DFT results

At the PBE level, yttrium dicarbide [Immm] ((100) biaxial strain, ε$_∥$ = +1%) shows a density of states within about 0.4 eV of the Fermi level of 0.268 states/eV per atom.

At the PBE level, ScTi2TaO8 [I-4] shows a volume of 11 Å³/atom.

According to PBE, Al1 B3 N4 [P3m1] has a volume of 7 Å³/atom.

According to PBEsol, a (110)-oriented film of In1 Pd1 (approximately 14 Å thick, with Mg on the outermost In sites) has a theoretical band gap of 0.0 eV.

According to PBEsol, ordered GaSb$_{0.1}$P$_{0.7}$As$_{0.2}$ [Pm] has a density of 4.610 g/cm³, a mean distance to the nearest neighbour of 2.372 Å, a lattice constant a of 6.789 Å, a lattice constant b of 3.933 Å, a lattice constant c of 16.15 Å and a β of the conventional cell of 97.96 °.

According to rev-vdW-DF2, a 2D form of cadmium chloride [R-3m] (1 layer thick) has a formation energy of -1.2 eV/atom.

According to PET-MAD-S 1.6 (machine-learned potential), B1 Ge2 V1 [P3m1] has an elastic constant C44 of 19.75 GPa, a Poisson's ratio (Hill average) of 0.323, a longitudinal speed of sound in a polycrystal of 4.614 km/s, a transverse speed of sound in a polycrystal of 2.359 km/s and an elastic Debye temperature of 317.9 K.

In the lab, bulk SrO (NaCl structure, Fm-3m) shows a smallest direct gap of 5.79 eV (2 K, at X). According to LDA, the (110) surface of rock-salt SrO [Fm-3m] (3.6 Å film) has a theoretical smallest direct gap of 1.935 eV.

According to PBEsol, Cd1 Cr6 Ge1 [Pm-3] has a lattice constant a of 4.630 Å, a density of 8.316 g/cm³, a mean distance to the nearest neighbour of 2.217 Å and a mean distance from Cd to its 12 nearest neighbours of 2.640 Å.

According to r2SCAN, the (0 1 0) surface of Cd2 Hg1 S1 Te2 [Imm2] (t$_{film}$ = 6.7 Å) has an electron affinity of 4.4 eV.

According to PBEsol, MnFe3Co4P4 [Pm] has a mean distance from Mn to its 13 nearest neighbours of 2.581 Å and a mean distance from Fe to its 13 nearest neighbours of 2.572 Å.

At the SevenNet-l3i5+D3(BJ) (machine-learned potential) level, a neutral Sc vacancy (site 1 of 2) in LaGaSc2O6 [R3] (40-atom cell, from the pure elements) shows a formation energy of 11.5 eV.

According to PBE, the (1 0 0) surface of ordered Mg$_{0.2}$Cd$_{0.6}$Hg$_{0.2}$Te [Imm2] (t$_{film}$ = 9.4 Å) has a theoretical band gap of 1.2 eV.

According to PBEsol, a germanium-on-phosphorus substitution in cubic titanium pyrophosphate [Pa-3] (site fraction 1/8) has a lattice constant a of 8.209 Å, a mean distance from the doped site to its 4 nearest neighbours of 1.726 Å and a change in volume per atom of 1.706 %.

According to AM05, a neutral Li interstitial in BiFe2AlO6 [R3] (40-atom cell) has a net spin moment of the cell of 1 μB and a largest spin moment on one atom of 3.691 μB.

According to PBEsol, a neutral hafnium-site vacancy (next to 1 C and 1 N) in Al2 C1 Hf6 N1 [C2/m] (simulation box of 30 atoms) has a density of states within about 0.4 eV of the Fermi level of 0.603 states/eV per atom.

At the PBE level, the (11-20) surface of ordered In$_{0.4}$Ga$_{0.4}$Al$_{0.2}$As [R3m] (t$_{film}$ = 8.4 Å) shows a surface energy of 0.5 J/m2.

At the PBE+D3 level, a neutral Ga vacancy (site 3 of 3) in Ga3AlP2As2 [P3m1] (32-atom cell, from the pure elements) (remark: doubtful: it includes the strain energy of another functional's geometry) shows a formation energy of 3.5 eV.

According to PBE, the (0 1 0) surface of ordered In$_{0.5}$Ga$_{0.5}$Sb [Cm] (t$_{film}$ = 5.8 Å) has a surface energy of 0.2 J/m2.

According to PBE+D3(BJ), ordered BiSbSe$_{0.5}$Te$_{2.5}$ [Cm] has a volume of 32 Å³/atom.

According to HSE06@PBE, Cd1 Pb1 S1 Se1 [R3m] has a theoretical widest gap near the Fermi level of 1.049 eV and a theoretical gap between filled and empty levels of 1.049 eV.

At the RPBE level, the (11-20) surface of Hg4ZnSe5 [R3m] (8.5 Å film) shows a theoretical band gap of 1.1 eV.

According to rSCAN, a sheet of 2H-WTe2 [P63/mmc] (4 layers) has an electron affinity of 3.8 eV.

According to PW91, NiO [Fm-3m] (remark: not the ground state) has a density of states within about 0.4 eV of the Fermi level of 0.734 states/eV per atom and a spin polarisation near the Fermi level of -13.96 %.

At the PBEsol+D3(BJ) level, orthorhombic cesium lead bromide shows a theoretical band gap of 2.7 eV.

According to SevenNet-0 (machine-learned potential), a 2D form of ordered TaSnSe$_{1.5}$S$_{2.5}$ has a formation energy of -0.7 eV/atom.

According to rev-vdW-DF2, a neutral tellurium-site vacancy (site 7 of 7) in Bi3 Ge1 Sc1 Te7 [P3m1] (36-atom supercell, elemental reference states) (remark: doubtful) has a formation energy of 3.2 eV.

At the optB86b-vdW level, a (001)-oriented film of indium (approximately 7 Å thick, with Fe on the outermost In sites) shows a work function of 4.4 eV.

Experiment gives Pb (Fm-3m) a work function of 4.14 eV (photoelectric). According to r2SCAN, the (10-10) surface of hcp lead (t$_{film}$ = 17.9 Å) (remark: doubtful: this method may have relaxed the cell to another structure than the given one) has a work function of 3.8 eV.

According to PBE, an arsenic-on-sulfur substitution (site 6 of 6) in Li1 S2 Sc1 [P3m1] (site fraction 1/18) has a net spin moment of the cell of 1 μB and a largest spin moment on one atom of 0.294 μB.

According to PBEsol, Al5 In1 N6 [P3m1] has a lattice constant a of 3.175 Å and a lattice constant c of 15.46 Å.

According to PBEsol, the (0 1 0) surface of Bi3 Lu3 Ni1 Pt2 [Imm2] (t$_{film}$ = 6.9 Å) has a work function of 4.0 eV.